DFT results

amorphous In-Ga-Zn oxide (In:Ga:Zn = 2:1:3), In atom (with a share of the trapped electrons; neighbours O at 2.18, 2.24, 2.30 and 2.30 Å; nearest metal Zn at 3.05 Å; 1.75 Å from the defect) at an O vacancy (charge 0; the missing O was bonded to 2 In and 1 Zn; nearest metals In at 1.7 Å, In at 2.2 Å, Zn at 2.4 Å, In at 3.0 Å and In at 3.1 Å)
functional: LAK ΔSCF on r2SCAN geometries
remark: not checked against measurements; a learned potential made the glass
core-level In 3d binding-energy shift (relative to its element's mean in the defect-free film): -0.29 eV

amorphous multicomponent oxide with In, Ga and Zn cations in a mole ratio of 2:3:1, In atom (neighbours O at 2.07, 2.11, 2.27 and 2.38 Å; H at 1.78 Å; nearest metal Ga at 3.28 Å; 1.65 Å from the defect) at an O vacancy holding one H (charge -1; as H on metal; the missing O was bonded to 2 In and 1 Ga; nearest metals In at 1.6 Å, Ga at 2.4 Å, In at 2.4 Å, Ga at 2.8 Å and Zn at 3.1 Å)
functional: HSE06 ΔSCF on r2SCAN geometries
remark: not checked against measurements; a learned potential made the glass; metals trap two of the electrons, and in HSE06 such forms are almost never as stable as charge +1; without the cell's charged background, about 0.2 eV higher per unit of positive charge
core-level In 3d binding-energy shift (relative to its element's mean in the defect-free film): -0.24 eV

amorphous In-Zn-O with In:Zn = 1:5, In atom (neighbours O at 2.06, 2.09, 2.20, 2.25, 2.30 and 2.31 Å; nearest metal Zn at 2.85 Å), non-defective cell, melt-quench realization 3
functional: LAK ΔSCF on r2SCAN geometries
remark: not checked against measurements; a learned potential made the glass
core-level In 3d binding-energy shift (relative to its element's mean in the defect-free film): -0.36 eV

amorphous In-Ga-Zn oxide (In:Ga:Zn = 3:2:1), In atom (with a share of the trapped electrons; neighbours O at 2.13, 2.19, 2.21, 2.28 and 2.41 Å; nearest metal Ga at 2.63 Å; 1.92 Å from the defect) at an O vacancy (charge 0; the missing O was bonded to 1 In and 2 Ga; nearest metals Ga at 1.5 Å, In at 1.9 Å, Ga at 2.2 Å, Ga at 3.4 Å and Ga at 3.5 Å)
functional: r2SCAN ΔSCF
remark: not checked against measurements; a learned potential made the glass
core-level In 3d binding-energy shift (relative to its element's mean in the defect-free film): -0.58 eV